Simulation summary

| Crystal | Functional | Elastic tensor component C33 [GPa] | Elastic tensor component C44 [GPa] | Elastic tensor component C66 [GPa] |
|---|---|---|---|---|
| γ-Ni₃₁Si₁₂ | r2SCANh | 327 | 68.2 | 77.8 |